DFT results

Within MACE-MPA-0 (machine-learned potential), a sheet of ScBiSb2Se2Te4 is found to have an enthalpy of mixing from the two-dimensional end members BiSbSeTe2 and ScSbSeTe2 of the same structure type of 9.058 meV per atom.